We ran r2SCAN+rVV10 on orthorhombic AgBi$_{2}$SnSe$_{5}$ (silver bismuth tin selenide) [Cmc2$_{1}$, no. 36] and found that its mean energy of the filled tin 5s states measured from the Fermi level is -6.64 eV, its n(Sn 5p) per atom summed over filled states is 2.0, its n(Se 4p) per atom summed over filled states is 4.5 and its mean energy of the filled selenium 4p states measured from the Fermi level is -2.93 eV.
When triclinic Na$_{4}$SnO$_{4}$ (sodium tin oxide) [P-1, no. 2] is calculated with DFT (r2SCAN), the tin electric field gradient (V$_{zz}$) is -5.96 ×10²¹ V/m² and the (V$_{xx}$ − V$_{yy}$)/V$_{zz}$ at the Sn site is 0.22.
We ran DFT (r2SCAN) on cubic V-Cr-Al compound VCr$_{4}$Al [F-43m, no. 216] and found that its real relative permittivity (n² − k²) at 633 nm is -1.2 and its imaginary permittivity ε″ at 633 nm is 41.
We ran r2SCAN+U on monoclinic NiGa$_{2}$GeO$_{6}$ [C2/c, no. 15] and found that its ΔE$_{hull}$ is 30 meV/atom and its density ρ is 5.87 g/cm3.